Simulation summary

[PBEsol] ordered AlAs0.125P0.125Sb0.75 in Amm2, #38: excess enthalpy over a mechanical mixture of Pmm2 Al4PSb3 and Pmm2 Al4AsSb3 = 0.235 meV atom⁻¹